At the r²SCAN level, ordered Rb0.5K0.5CuC2 (P-4m2, no. 115) (at 6 GPa) shows a hole mass (harmonic mean over directions) of 2.675 m_e. According to GGA-PBEsol, SrB2S4 (R-3) (+3% biaxial strain in the (0001) plane, other dimensions held) has a hole mass (harmonic mean over directions) of 1.649 m_e, an energy relative to the unstrained cell of 11.06 meV/atom and a mean in-plane stress, positive in tension of 2.841 GPa.